purpurite (MnPO4), point defect Ti(Mn), Ti doping level: 25% by DFT (PBEsol) (remark: not the ground state) → DOS within ~0.4 eV of E_F 0.125 states/eV per atom, spin polarization around the Fermi energy 95.70 %, net spin magnetisation per cell 13 μB, largest single-site spin moment (m_max) 3.837 μB
Cu3AsS4 in P-43m, point defect Pb(As), on 1 of 4 sublattice sites by HSE06 hybrid DFT → DOS within ~0.4 eV of E_F 0.227 states/eV per atom
scandium indium nitride (Sc2InN) in Cmcm, point defect Va(Sc)^{0} (4-fold site), supercell size: 32 atoms by r2SCAN meta-GGA → DOS within ~0.4 eV of E_F 0.491 states/eV per atom
Ru-Co-In-Ga compound RuCo4InGa2 in I4/mmm by DFT (PBEsol) → volume per atom 12.3 Å³/atom
Ba-Pd-Au compound Ba3Pd4Au4 in I-42m, point defect H(i)^{0}, supercell size: 33 atoms by HSE06 hybrid DFT → DOS within ~0.4 eV of E_F 0.141 states/eV per atom
lithium barium magnesium silicide (Li2BaMg2Si2) in R-3m, (10-10)-oriented surface, 3.9 Å slab by BLYP (remark: doubtful) → workfunction 1.60 eV
AgAl in P4/mmm, (110) surface, 10.1 Å film by MACE-MPA-0 (machine-learned potential) → surface energy σ 0.80 J m-2
TaHf2S3Se3, sheet by vdW-DF-C09 → workfunction 5.15 eV